r2SCAN+D3(BJ)-ATM predicts that Al1 As1 Ga1 In1 Sb2 (Cc) has a hole mass (harmonic mean over directions) of 0.124 m_e.
DFT-LDA gives K1 S5 Tl1 (Cm) a hole mass (harmonic mean over directions) of 1.189 m_e, a shear modulus (Hill average) of 10.66 GPa, a Young's modulus (Hill average) of 27.07 GPa, a Poisson's ratio (Hill average) of 0.269 and a longitudinal speed of sound in a polycrystal of 2.903 km/s.
rev-vdW-DF2+U gives Gd1 H1 S1 (P6_3/mmc) a hole mass (harmonic mean over directions) of 0.184 m_e and a largest spin moment on one atom of 6.857 μB.
r²SCAN gives Ag1 Ge1 N1 S1 (C2/c) (remark: doubtful) a hole mass (harmonic mean over directions) of 2.132 m_e.
r2SCAN+rVV10 predicts that W2O2I5Br3 (P1) (remark: doubtful) has a hole mass (harmonic mean over directions) of 0.780 m_e.
DFT-LDA gives CsCdBiBr6 (P312) a hole mass (harmonic mean over directions) of 3.265 m_e, a shear modulus (Hill average) of 3.58 GPa, a Young's modulus (Hill average) of 9.73 GPa, an elastic constant C11 of 27.02 GPa and an elastic constant C12 of 17.34 GPa.
r²SCAN gives Cd1 O4 Zn3 (P-4m2) a hole mass (harmonic mean over directions) of 0.387 m_e.
GGA-PBEsol predicts that Al1 Ga2 In2 N5 (Imm2) has a hole mass (harmonic mean over directions) of 0.888 m_e, a shear modulus (Hill average) of 80.89 GPa, a Young's modulus (Hill average) of 208.4 GPa, a Poisson's ratio (Hill average) of 0.288 and a Vickers hardness (empirical estimate) of 12.21 GPa.
AM05 predicts that Ba2 Cl1 O3 Sc1 (P4/nmm) has a hole mass (harmonic mean over directions) of 2.210 m_e.
r2SCAN+D3(BJ) gives N4IBr3Cl4 (P-1) (remark: doubtful) a hole mass (harmonic mean over directions) of 1.672 m_e.
GGA-PBEsol predicts that Cs1 Se2 Y1 (P-3m1) has a hole mass (harmonic mean over directions) of 0.427 m_e, a shear modulus (Hill average) of 21.14 GPa, a Young's modulus (Hill average) of 53.47 GPa, an elastic constant C11 of 65.93 GPa and an elastic constant C12 of 23.14 GPa.
HSE gives nickel tantalate (C2/m) (remark: doubtful) a hole mass (harmonic mean over directions) of 1.466 m_e.